Calculated properties

We ran rev-vdW-DF2 on SbTeI [No. 12] and found that its density is 5.87 g/cm³ and its energy above competing phases is 10 meV/atom. As measured, SbTeI (Pnma) has a density of 5.96 g/cm³ (298 K, X-ray).